LDA gives HfNi2Si2 in P4/nmm a density of states within about 0.2 eV of the Fermi energy of 0.438 states/eV per atom.